With r2SCAN+rVV10, we obtain for a shorted capacitor of polar (Pca21) Hf0.5Zr0.5O2 (001) between W(110) electrodes (8 cation planes thick, ordered alloy, bcc W strained to fit the film, single domain, polarization counted from cubic fluorite, with Ga in place of all the outermost cations and 1/2 O removed for each outermost cation at its top interface, polarized away from the top interface, at the interface that the polarization points away from) (remark: not checked against measurements; an interface reacted; the film reconstructed here) an interfacial O–W contact density (O in the film, W in the electrode) of 12.6 per nm², a minimum distance between O in the film and W in the electrode of 1.84 Å, an average O(film)–W(electrode) contact distance of 2.07 Å, an interfacial Ga–W contact density (Ga in the film, W in the electrode) of 15.1 per nm², a minimum distance between Ga in the film and W in the electrode of 2.63 Å and an average Ga(film)–W(electrode) contact distance of 3.02 Å.
With r2SCAN+rVV10, we obtain for the W/o-ZrO₂/W stack in short circuit ((001)-oriented Pca2_1 film, (110)-oriented metal) (10 cation planes thick, bcc W strained to fit the film, abrupt single-domain model, polarization counted from cubic fluorite, at the interface that the polarization points away from) (remark: not checked against measurements) an interfacial O–W contact density (O in the film, W in the electrode) of 17.5 per nm², a minimum distance between O in the film and W in the electrode of 2.04 Å, an average O(film)–W(electrode) contact distance of 2.16 Å, an interfacial Zr–W contact density (Zr in the film, W in the electrode) of 28.8 per nm², a minimum distance between Zr in the film and W in the electrode of 2.98 Å and an average Zr(film)–W(electrode) contact distance of 3.46 Å.